Computed values

1. vacancy-ordered double perovskite potassium hexaiodoplatinate(IV) (space group Fm-3m, No. 225): r2SCAN+rVV10 density ρ 5.03 g/cm^3, E_hull (compound itself excluded from the hull) 19 meV atom⁻¹, cohesive energy (E_coh) 2.71 eV per atom; vs experiment: density 5.18 g/cm³
2. MgV3O6 (space group P1, No. 1): r2SCAN+U density ρ 4.53 g/cm^3
3. LiAuSn (space group P6_3/mmc, No. 194): DFT (r2SCAN) density ρ 9.23 g/cm^3, E_hull (compound itself excluded from the hull) -5 meV atom⁻¹, cohesive energy (E_coh) 3.18 eV per atom, N(EF) 0.26 per eV per atom
4. LuNi2 Laves phase: DFT (PBE) density ρ 10.93 g/cm^3, cohesive energy (E_coh) 5.05 eV per atom, N(EF) 0.62 per eV per atom
5. NaNi2O4 (space group Imma): r2SCAN+U density ρ 4.68 g/cm^3
6. LiB7 (space group Cmmm): DFT (PBE) density ρ 2.11 g/cm^3, E_hull (compound itself excluded from the hull) 164 meV atom⁻¹, cohesive energy (E_coh) 5.63 eV per atom, N(EF) 0.32 per eV per atom
7. L21 Fe2NbGa: DFT (PBE) density ρ 8.80 g/cm^3, E_hull (compound itself excluded from the hull) -67 meV atom⁻¹, cohesive energy (E_coh) 5.13 eV per atom
8. KAgF2 (space group P4/mmm, No. 123): r2SCAN+rVV10 density ρ 4.39 g/cm^3, cohesive energy (E_coh) 3.50 eV per atom
9. CaCo5 (space group P6/mmm, No. 191): DFT (PBE) density ρ 6.63 g/cm^3, E_hull (compound itself excluded from the hull) 86 meV atom⁻¹, cohesive energy (E_coh) 4.42 eV per atom, N(EF) 1.57 per eV per atom
10. KSnF5 (space group C222_1, No. 20): DFT (PBE) density ρ 3.14 g/cm^3, cohesive energy (E_coh) 4.03 eV per atom
11. MgV2F6 (space group P1, No. 1): r2SCAN+U density ρ 3.69 g/cm^3, E_hull (compound itself excluded from the hull) 33 meV atom⁻¹
12. AcNi2As2 (space group I4/mmm, No. 139): BEEF-vdW density ρ 8.64 g/cm^3, N(EF) 0.60 per eV per atom
13. Sr2NiOsO6 (space group P2_1/c, No. 14): DFT (r2SCAN) density ρ 7.16 g/cm^3, E_hull (compound itself excluded from the hull) -34 meV atom⁻¹, cohesive energy (E_coh) 5.42 eV per atom, N(EF) 0.47 per eV per atom
14. magnesium cyanamide (MgCN2) (space group C2/m, No. 12): DFT (r2SCAN) density ρ 2.52 g/cm^3, E_hull (compound itself excluded from the hull) 26 meV atom⁻¹, cohesive energy (E_coh) 5.45 eV per atom
15. Si (space group P6122): DFT (r2SCAN) density ρ 2.13 g/cm^3, E_hull (compound itself excluded from the hull) 73 meV atom⁻¹; vs experiment: Si (diamond type, Fd-3m): density 2.33 g/cm³
16. Sr2CdUO6 (space group P2_1/c, No. 14): DFT (r2SCAN) density ρ 6.88 g/cm^3, E_hull (compound itself excluded from the hull) 2 meV atom⁻¹, cohesive energy (E_coh) 5.69 eV per atom
17. ThNiP2 (space group P21/m): DFT (r2SCAN) density ρ 8.16 g/cm^3, cohesive energy (E_coh) 5.44 eV per atom, N(EF) 0.409 per eV per atom
18. TlLaOSe (space group P2_1/m, No. 11): r2SCAN+rVV10 density ρ 7.58 g/cm^3, E_hull (compound itself excluded from the hull) 28 meV atom⁻¹, cohesive energy (E_coh) 5.31 eV per atom
19. FeO (space group Pm-3n): r2SCAN+U density ρ 3.86 g/cm^3, E_hull (compound itself excluded from the hull) 163 meV atom⁻¹; vs experiment: FeO (Fm-3m): density 5.99 g/cm³
20. zirconium titanate (ZrTiO4) (space group I4_1/amd, No. 141): DFT (PBE) density ρ 4.48 g/cm^3, E_hull (compound itself excluded from the hull) 78 meV atom⁻¹, cohesive energy (E_coh) 7.15 eV per atom; vs experiment: ZrTiO4 (orthorhombic, Pbcn): density 5.15 g/cm³ (theoretical density from unit cell)
21. NaLiGeO3 (space group Cc, No. 9): DFT (r2SCAN) density ρ 3.46 g/cm^3, E_hull (compound itself excluded from the hull) 8 meV atom⁻¹, cohesive energy (E_coh) 4.54 eV per atom
22. ScCrO3 (space group C2): DFT (r2SCAN) density ρ 4.51 g/cm^3, cohesive energy (E_coh) 6.29 eV per atom
23. AlHSe (space group P2_1/m, No. 11): r2SCAN+rVV10 density ρ 3.41 g/cm^3, cohesive energy (E_coh) 3.51 eV per atom
24. Os7ZnB2 (space group P-3m1, No. 164): DFT (PBE) density ρ 18.43 g/cm^3, E_hull (compound itself excluded from the hull) 40 meV atom⁻¹, cohesive energy (E_coh) 7.30 eV per atom, N(EF) 0.49 per eV per atom